First-principles data

L10 AuCu (P4/mmm) (+1.5% (001) biaxial strain, out-of-plane dimension fixed) was studied in RPBE, where its DOS within ~0.2 eV of E<sub>F</sub> equals 0.264 states/eV per atom and its average v<sub>F</sub> equals 13.49 10⁵ m/s.

tetragonal Al<sub>3</sub>P<sub>2</sub>Sb (I-4m2) (-0.8% isotropic strain within the (001) plane) was studied in GLLB-SC, where its CBM effective mass equals 0.35 m_0.

tetragonal GaN<sub>2</sub>Y (P-4m2) (-3% isotropic strain within the (001) plane) was studied in DFT-LDA, where its CBM effective mass equals 0.24 m_0.

GaAlP2 (P-4m2) (-2% biaxial strain in the (001) plane) was studied in PBEsol on HSE06 bands with spin–orbit coupling, where its directionally averaged hole mobility at room temperature equals 235.3 cm² V⁻¹ s⁻¹, its average hole drift mobility in the plane of strain at room temperature equals 240.1 cm² V⁻¹ s⁻¹ and its 300 K hole mobility in the direction normal to the strained plane equals 225.7 cm² V⁻¹ s⁻¹.